DFT results

When the reaction In(tfac)* + Htfac(g) → In(tfac)2* + H* (on O) (tfac = trifluoroacetylacetonate) at a top In atom (originally bonded to 5 O) on In₂O₃ (bixbyite), (111) surface, no adsorbates (in-plane supercell area: 1.78 nm2) is calculated with RPBE//r²SCAN+rVV10 (remark: not checked against measurements; a state may be metastable), the energy change on ligand uptake is 0.14 eV. When gaseous CoF(NH2)⁻ (anion of: amidofluorocobalt) is calculated with ωB97M-V//ωB97X-D3(BJ), the spin multiplicity of the lowest electronic state is 3. We ran r²SCAN+rVV10 on the band of the bend of CH bonded to two C and Hf (the 2nd highest in wavenumber of 5 such; 3 modes per cell) at the reacting site after the step N-H* + Hf(MeCp)2Me(OMe) → N-Hf(MeCp)2(OMe)* + CH4 on β-Si₃N₄(0001) covered with NH₂ (6.0 nm⁻²) and NH (6.0 nm⁻²) (slab model with a cell area of 1.5 nm²) (remark: not checked against measurements; the product may have lower forms) and found that its IR band intensity per simulation cell (electric field along the surface normal) is 1.2 km/mol. We ran r²SCAN-D4//ωB97X-D3(BJ) on the gas-phase dissociation SiFI2 → SiFI + I (remark: not checked against measurements) and found that its BDE(0 K) is 1.71 eV. We ran HSE06 (relaxed in HSE06) on an interstitial N₂ molecule in amorphous In-Ga-Zn oxide (In:Ga:Zn = 2:1:3) (adjacent to a void, where the 0 charge state is an intact N₂ molecule with one N coordinated to no cation and the other to Zn at 2.48 Å, EF at the conduction band edge, with respect to gaseous N₂) (remark: a learned potential made the glass; not checked against measurements; without dispersion; one site in one model) and found that its E_f (q = 0) is 1.63 eV. We ran PBEsol on Si on Pt's site paired with one Pt vacancy in Pt2Si [I4/mmm] (remark: not checked against measurements) and found that its E_bind for Pt vacancy and Si on Pt's site (> 0 is attractive) is 0.40 eV. When a surface In atom (bonded to 3 P, and to Cl of the adsorbate; 0.3 Å below the adsorbate-free surface's top heavy atom) beside the adsorbed product of the step MoO2Cl2 → MoO2Cl* + Cl* on InP(110) (clean surface) (adsorption density 0.68 nm⁻²) is calculated with r²SCAN+rVV10 (remark: the product may have lower forms), the smallest bonded In–P distance is 2.50 Å, the length of the longest indium–phosphorus bond is 2.73 Å and the substrate–adsorbate bond distance d(In–Cl) is 2.38 Å. We ran PW6B95-D3(BJ)//ωB97X-D3(BJ) on the gas-phase abstraction MoH2Cp2 + OH → MoHCp2 + H2O (remark: the same calculation in ωB97M-V missed its lab check on transition metals' reaction enthalpies) and found that its 298 K reaction enthalpy is -207.6 kJ/mol. We ran HSE06+rVV10 on r²SCAN+rVV10 geometries on one V atom on free-standing monolayer 1H-MoS2 with O in place of both S atoms of one column (remark: the same calculation in r2SCAN+rVV10 missed its lab check) and found that its saddle-point energy for permeation relative to the free atom is 0.55 eV and its energy of the penetration transition state referenced to the adatom on the pristine sheet is 2.56 eV. We ran transition-state theory on rev-vdW-DF2//r²SCAN+rVV10 on tricarbonyl(trimethylenemethane)ruthenium adsorbed on a full inhibitor layer of methanethiol (bound by MeSH → CH3S* + ½ H2; 6.1 per nm²) on clean copper (111) surface (supercell area 1.48 nm², p_gas = 10 Pa) (remark: not checked against measurements; with estimated vibrations) and found that its common logarithm of the fraction of sites occupied by the intact molecule at equilibrium at 250 °C, disregarding reactions is -9.9. We ran scalar-relativistic MP2 on an isolated system of one neutral helium atom and one neutral cobalt atom (lowest-energy state found, zero impact parameter, as a function of c.m. collision energy) (remark: not checked against measurements) and found that its distance of closest approach r0 at E = 1000 eV is 0.2203 Å and its distance of closest approach r0 at E = 3000 eV is 0.1198 Å. When a T-phase (P42/nmc) HfO₂ (110) film with 2 layers of metal ions and vacuum on both sides (indices defined for lattice constants 3.6, 3.6, 5.2 Å, nothing adsorbed, not allowed to lower its symmetry) is calculated with r²SCAN+rVV10 (remark: this method missed its lab check; keeps its phase only while its symmetry is held), the interlayer relaxation between cation layers 1 and 2 relative to the bulk (numbered from the surface, averaged over both faces) is 3.4 %.